SevenNet-l3i5 (machine-learned potential) gives rhombohedral ordered Sn$_{0.5}$Ge$_{2.5}$N$_4$ [#166] a volume of 10.9 Å³ per atom.

PBEsol gives orthorhombic ordered Hf$_{0.5}$Ti$_{0.5}$B [#26] a volume of 11.6 Å³ per atom.

PET-OMat-S (machine-learned potential) predicts that cubic LiDyPd$_4$ [#216] ((001) in-plane biaxial strain of -0.75%) has a volume of 17.8 Å³ per atom.

SevenNet-l3i5 (machine-learned potential) predicts that SnSi3Ge4 [R3m] (-1.5% biaxial strain in the (0001) plane) has a volume of 23.2 Å³ per atom.